{"compound": "TlBiTe2", "space_group": "R-3m", "system": "interstitial Te, in the growth that favours it most", "method": "r2SCAN+rVV10 with HSE06 band edges", "ΔH_f (E_F = E_VBM + E_g/2) [eV]": 1.38}
{"compound": "C6H4Ag2N8", "space_group": "Pna21", "system": "C vacancy, site 4a at 0.15 0.97 0.15, in equilibrium with the phases into which the crystal would decompose", "method": "r2SCAN+rVV10 with HSE06 band edges", "ΔH_f (E_F = E_VBM + E_g/2) [eV]": 0.69}
{"compound": "monoclinic GeRb2S3", "space_group": "#12", "system": "Cl replacing S, site 4i at 0.39 0 0.59, in the growth that favours it most", "method": "r2SCAN+rVV10 with HSE06 band edges", "ΔH_f (E_F = E_VBM + E_g/2) [eV]": 0.98}
{"compound": "monoclinic Cu2HgSe2SiTe2", "space_group": "#5", "system": "Se vacancy defect, in the growth that favours it most", "method": "r2SCAN+rVV10 with HSE06 band edges", "ΔH_f (E_F = E_VBM + E_g/2) [eV]": 1.23}
{"compound": "rock-salt SrTe", "space_group": "Fm-3m", "system": "Sb on Te's site, in the growth that favours it most", "method": "r2SCAN+rVV10 with HSE06 band edges", "ΔH_f (E_F = E_VBM + E_g/2) [eV]": 0.62}
{"compound": "monoclinic CuSTeY", "space_group": "#14", "system": "Te-on-S antisite defect, in the growth that favours it most", "method": "r2SCAN with HSE06 band edges", "ΔH_f (E_F = E_VBM + E_g/2) [eV]": 0.57}
{"compound": "monoclinic Cd2MgTe3", "space_group": "#9", "system": "Pm replacing Cd, site 4a at 0.0 0.25 0.5, in the growth that favours it most", "method": "r2SCAN+rVV10 with HSE06 band edges", "ΔH_f (E_F = E_VBM + E_g/2) [eV]": 1.18}
{"compound": "β-Ga2O3", "system": "O interstitial, in the growth that favours it most", "method": "r2SCAN with HSE06 band edges", "remark": "further charges may be stable", "ΔH_f (E_F = E_VBM + E_g/2) [eV]": 3.51}